When rhombohedral MoAg [R-3m, No. 166] is calculated with DFT-PBEsol (remark: doubtful: it includes the strain energy of another functional's geometry), the relative energy E_rel (reference: Cmmm structure) is 9.99 meV/atom.

When orthorhombic VSi [Pnma, No. 62] is calculated with MACE-MPA-0 (machine-learned potential) (remark: doubtful: it relaxed to a cell whose proportions differ from the given one's by over 8%), the relative energy E_rel (reference: Cmmm structure) is -112.4 meV/atom.